DFT results

CeCo₅P₃ (cerium cobalt phosphide) (P4/mmm, No. 123) by r²SCAN -> density 7.50 g/cm³, cohesive energy 4.80 eV/atom, states at Fermi level 0.43 per eV per atom
Hf$_2$TiO$_6$ (C2/c) by GGA-PBE -> density 8.31 g/cm³, energy above competing phases 63 meV/atom, cohesive energy 7.36 eV/atom
RbOsO₄ (rubidium osmium oxide) (I4₁/a, No. 88) by r²SCAN -> lead of parallel spins over the best other order -8.3 meV per magnetic atom
HfCoH6 (C2/c) by r²SCAN -> magnetic moment 0.12 μB per atom
SO3I2Cl (P-1) by HSE06+D3 -> calculated band gap 1.29 eV
blue bronze K$_3$Mo$_{10}$O$_{30}$ by r2SCAN+rVV10 -> density 4.36 g/cm³, energy above competing phases 5 meV/atom, cohesive energy 5.63 eV/atom, states at Fermi level 0.09 per eV per atom
La2GaGe2 (Immm) by r²SCAN -> largest atomic moment 0.06 μB, magnetisation 0.03 T, size of the spin polarisation at Fermi level 22 %, lead of parallel spins over the best other order 2 meV per magnetic atom
Ra$_2$MgTeO$_6$ (P6$_3$mc) by r²SCAN -> formation energy -2.42 eV per atom